Calculated properties

optB88-vdW//rev-vdW-DF2 gives scission of surface-bound SiH(CH3)3 into surface-bound SiH(CH3)2 and CH3 on Ru(0001) predosed with Si to 11.8 atoms/nm² (1.02 nm² cell) (remark: the same calculation in rev-vdW-DF2 missed its lab check on clean surfaces' barriers; the barrier may be too high, as the path starts above the reactants' lowest state; counts from the reactant's rearranged layer; the top may be too high, as its layer is in a higher form than the reactant's) an Ea,app (from the gas-phase reactant) of 0.94 eV.
PBEsol + Boltzmann transport with a constant mean free path predicts that Cd3Y (No. 225) (r2SCAN structure) (remark: the same calculation in r2SCAN missed its lab check) has an ordinary RH at 295 K (low-field limit, negative if electron-like) of -4.40 ×10⁻¹⁰ m³/C.
rev-vdW-DF2 gives Pt(CH2CHCH2)2(ads) on PtSi(011) (b < a < c setting) with outermost Si layer a ΔZPVE on adsorption of 0.03 eV, a net QTAIM charge on the adsorbate of -1.37 e, a ΔWF on adsorption, 1.58 nm² per adsorbate of -0.77 eV and a highest harmonic wavenumber of the adsorbate of 3107 cm-1.
harmonic transition-state theory on optB88-vdW//rev-vdW-DF2 gives CNH2* → NH2* + C* on Cu(111) (remark: the same calculation in rev-vdW-DF2 missed its lab check on barriers) a log10 of the forward rate constant in s⁻¹ at 200 °C of -12.3, a log10 of the forward rate constant in s⁻¹ at 300 °C of -8.0, a log10 of the forward rate constant in s⁻¹ at 400 °C of -4.9 and a log10 of the reverse reaction rate per site in s⁻¹ at unit coverages and 300 °C of 6.1.
HSE06 on r2SCAN geometries gives a Ga atom (bonded to 4 O at 1.84 to 1.88 Å) in amorphous In-Ga-Zn oxide (In:Ga:Zn = 3:1:2) (defect-free, quenched sample 6) (remark: such values missed their lab check; a learned potential made the glass) a ⁷¹Ga NMR quadrupolar coupling parameter C_Q of 21.0 MHz.
DFT-r2SCAN gives an O atom (bonded to 2 In, 1 Ga and 1 Zn; 3.32 Å from the defect) at an O vacancy holding two H (charge +2; as one H on metal and a hydroxyl; the missing O was bonded to 3 In; nearest metals In at 2.0 Å, In at 2.3 Å, In at 2.6 Å, In at 2.9 Å and In at 3.3 Å) in amorphous In-Ga-Zn-O (In:Ga:Zn = 5:1:6) (remark: such values missed their lab check; a learned potential made the glass) an oxygen-17 quadrupolar coupling C_Q of 1.92 MHz and a η (EFG) of 0.83.
a collision-limit estimate on r2SCAN-D4//PBE0-D3(BJ) gives the gas-phase reaction Ni(CO)3(OH2) → Ni(CO)2(OH2) + CO (remark: not checked against measurements) an upper bound on log10(k∞/s⁻¹) at 200 °C of 2.7, an upper bound on log10(k∞/s⁻¹) at 300 °C of 5.3 and an upper bound on log10(k∞/s⁻¹) at 400 °C of 7.1.
DD-PBE0 on HSE06 geometries predicts that an interstitial boron atom (B_i) in monoclinic HfO2 (No. 14) (charge 0, spin 1/2, about C1 symmetry, nucleus: B with 2 O at 1.48 to 1.50 Å and 3 Hf at 2.36 to 2.74 Å, part of the defect and with the most spin) (remark: this charge is never the stable one) has an isotropic ¹¹B hyperfine coupling constant of 91.7 MHz, an axial part b of the boron-11 hyperfine tensor (where A∥ = a + 2b) of 26.9 MHz, a boron-11 quadrupole coupling constant (QCC) of -2.17 MHz and a N↑ − N↓ in the atom's Voronoi cell of 0.413 electrons.
DFT-HSE06 predicts that Cd on Ga's site in free-standing monolayer GaSe (remark: such sites, shapes and spins missed their lab check) has a net spin polarization N_↑ − N_↓ in the +1 charge state of 0.0 μB, a separation between the Cd atom and its closest neighbour, Se, for q = +1 of 2.53 Å, a Bader partial charge on the Cd atom, cell charge +1 of 0.74 e, a net spin polarization N_↑ − N_↓ in the 0 charge state of 1 μB, a separation between the Cd atom and its closest neighbour, Se, for q = 0 of 2.60 Å and a Bader partial charge on the Cd atom, cell charge 0 of 0.59 e.
DFT-r2SCAN gives the 96 O atoms in amorphous In-Ga-Zn-O (In:Ga:Zn = 5:1:3) (defect-free, quenched sample 2) (remark: not checked against measurements; a learned potential made the glass) a mean initial-state 1s binding energy of the 24 O atoms bound to 3 In and 1 Zn minus that of all O atoms of -0.01 eV, a mean initial-state 1s binding energy of the 3 O atoms bound to 3 In and 2 Zn minus that of all O atoms of 0.14 eV, an initial-state ΔBE(O 1s), avg. of the 8 atoms bonded to 4 In vs. avg. of all O of 0.09 eV, a mean O 1s core-level binding-energy shift for the 5 sites with 1 In, 1 Ga and 1 Zn nearest neighbors (initial state, relative to the mean of all O sites) of -0.06 eV, a mean O 1s core-level binding-energy shift for the 3 sites with 1 In, 1 Ga and 2 Zn nearest neighbors (initial state, relative to the mean of all O sites) of 0.08 eV and a mean initial-state 1s binding energy of the 3 O atoms bound to 1 In and 3 Zn minus that of all O atoms of -0.04 eV.
DFT-HSE06 gives m-ZrO2 (102) twin boundary (remark: not checked against measurements) a W_sep (work of separation) of 1.76 J/m².
PBE0-D3(BJ)/SMD//B3LYP-D4 predicts that Si–O bond cleavage in Si(OH)3-OAs(OH)2 (a cluster model of As-doped oxide) by aqueous HF (3 further explicit waters, etchant at 1 mol/L, associative path) (remark: this method missed its lab check) has a ΔG‡(25 °C, largest rise from reactants or any earlier minimum) of 48.9 kJ mol⁻¹ and a decadic logarithm of the Eyring–Polanyi rate per bond in s⁻¹ at 25 °C with etchant at 1 mol dm⁻³ of 4.2.
LAK on r2SCAN geometries predicts that a Zn atom (bonded to 4 O at 1.94 to 2.06 Å) in a-InGaZnO4 obtained at a quenching rate of 3 K ps⁻¹ (defect-free, quenched sample 3) (remark: such values missed their lab check; a learned potential made the glass) has a ⁶⁷Zn C_Q of -15.3 MHz.
HSE06 ΔSCF on r2SCAN geometries predicts that carbon incorporated on the oxygen sublattice paired with nitrogen incorporated on the oxygen sublattice (C_O–N_O) in sapphire (Al2O3) (charge -1, atom: Al with 4 O at 1.82 to 2.29 Å, 1 N at 1.83 Å and 1 C at 1.94 Å, 1.8 Å from the defect) (remark: such values missed their lab check, which had only other elements) has an Al 2p core-level binding energy shift from the defect-free crystal of -1.81 eV.
HSE06 on r2SCAN+rVV10 geometries gives polar orthorhombic (Pca21) HfO2 with Sr on 3.12% of the cation sites and compensating vacancies on 1.56% of the O sites (clamped to the polar phase's (001) plane at -3% biaxial strain, in its own lowest orientation, one quasi-random Hf31SrO63 cell) (remark: not checked against measurements) a theoretical bandgap energy (counting any defect levels) of 5.4 eV.
RPBE ΔSCF on r2SCAN+rVV10 geometries gives a C atom (bonded to 3 H and Ga) of intact adsorbed GaMe3 on clean (001)-oriented C54 TiSi2 surface (coverage 0.64 per nm²) (remark: not checked against measurements; the thin slab distorts; the surface is metastable, as it has a lower form; at best metastable, as a reacted form is lower) an EB(C 1s) + Φ(adsorbate-free surface) − EB(C 1s, C bonded to 3 H and Ga in gas-phase GaMe3) of -2.31 eV.